Q: What does GGA-PBE give for monoclinic Si3SnGe2 in Cm, monoclinic?
A: The volume is 24.3 Å³/atom.

Q: What does LDA give for a (11-20) slab of rhombohedral GaAlSbAs in R3m, rhombohedral (4.2 Å slab)?
A: The electron affinity is 3.73 eV.

Q: What does r²SCAN give for a neutral Au vacancy in hexagonal AuCuSn2 in P-6m2, hexagonal (32-site supercell, all Δμ = 0 relative to the elemental phases)?
A: The formation energy is 0.78 eV.

Task: estimate the revTPSS result for tetragonal BiOCl in P4/nmm (remark: doubtful: it includes the strain energy of another functional's geometry).
Answer: formation energy -1.36 eV/atom
Experimentally, it has a formation enthalpy of -87.7 kcal/mol (298 K).

Task: estimate the GGA-PBE result for C-site B (site 2 of 2) in rhombohedral Si2CGe in R3m, rhombohedral (substituted fraction x = 1/8) (remark: doubtful: it includes the strain energy of another functional's geometry).
Answer: substitution energy -0.97 eV

Q: What does GGA-PBEsol give for tetragonal AgTa2Sb3 in P-4m2, tetragonal?
A: The density of states within about 0.4 eV of the Fermi level is 0.485 states/eV per atom.

Task: estimate the HSEsol result for a two-dimensional (2D) nanosheet of trigonal Si3H in P-3m1, trigonal (1L).
Answer: electron affinity 3.56 eV

Task: estimate the revTPSS result for monoclinic W2MoSiGe5 in C2, monoclinic (remark: doubtful: it includes the strain energy of another functional's geometry).
Answer: formation energy -0.17 eV/atom

Q: What does GGA-PBEsol give for a (001) thin film of NbH (thickness ~8 Å, Cl replacing the outermost H atoms)?
A: The height between the outermost atoms is 8.957 Å and the distance from a replaced site to the nearest atom of the rest of the film is 2.667 Å.

Task: estimate the MACE-MPA-0 (machine-learned potential) result for a neutral Zr vacancy in ZrAs in Fm-3m (32-atom cell, Zr-rich).
Answer: formation energy 1.36 eV

Task: estimate the HSE06@PBE result for a (100) slab of tetragonal CsLiTeO4 in I-4, tetragonal (6.0 Å slab).
Answer: computed band gap 4.92 eV

Task: estimate the PET-OMat-S (machine-learned potential) result for Ge-site C (site 4 of 4) in monoclinic GeSi2 in Cm, monoclinic (substituted fraction x = 1/12).
Answer: substitution energy 1.34 eV